Crystal  System  Method  Result
transition state of the gas-phase insertion Si(CH3)3(N(CH3)2) + SiHCl → CH3N(CH3)Si(CH3)2SiHClCH3  singlet path  ωB97X-D3(BJ)  length of the breaking Si–C bond 2.18 Å; Mayer bond order of the breaking Si–C bond 0.55; Si–Si bond-forming distance 2.46 Å; Mayer bond order for the newly forming silicon–silicon bond 0.65; forming Si–C bond length 2.17 Å; Mayer bond order (MBO) of the Si–C bond being formed 0.63
transition structure for formation of SnH(CH$_3$)$_3$ and CH$_3$SiH$_2$SiH$_3$ via gas-phase ligand exchange of Sn(CH$_3$)$_4$ with Si$_2$H$_6$  singlet path  ωB97X-D3(BJ)  forming Si–C bond length 2.17 Å; Mayer bond order (MBO) of the Si–C bond being formed 0.63
transition state of the gas-phase protolysis Si(CH3)(N(CH3)2)(NH2)2 + NH3 → Si(N(CH3)2)(NH2)3 + CH4  singlet path  ωB97X-D3(BJ)  length of the breaking Si–C bond 2.39 Å; Mayer bond order of the breaking Si–C bond 0.53; length of the breaking H–N bond 1.17 Å; Mayer bond order of the breaking H–N bond 0.56; forming Si–N bond length 1.86 Å; Mayer bond order (MBO) of the Si–N bond being formed 0.73
gas-phase formation of SiHI$_2$CH$_3$ and InH(CH$_3$)$_2$ from SiH$_2$I$_2$ and In(CH$_3$)$_3$ via ligand exchange  -  ωB97X-D3(BJ)  length of the newly formed Si–C bond in the first product 1.85 Å; first-product Mayer bond order for the newly created Si–C bond 1.16; Hirshfeld stockholder charge on the first product's silicon atom 0.27 e; d(In–H) of the new bond in the second product 1.74 Å; Mayer bond order (MBO) of the newly formed In–H bond in the second product 0.93; Hirshfeld partial charge q(In) in the second product 0.55 e